## monoclinic Ti3Ni5P4 in Pm, monoclinic
r²SCAN results
CIE 1976 lightness: 76
redness (a*): -1
CIELAB yellow-blue coordinate b*: 3
CIELAB chroma: 3

## orthorhombic C17H18OS2 in Iba2, orthorhombic
r2SCAN+rVV10 results
energy above the hull (EAH): 147 meV atom⁻¹
cohesive energy: 4.86 eV per atom
density ρ: 1.33 g/cm³